Computed values

| Crystal | Space group | Method | Local magnetic moment on Zr [Bohr magnetons] |
|---|---|---|---|
| Ga3 V1 Zr4 | I4/mcm | r²SCAN | 0.30 |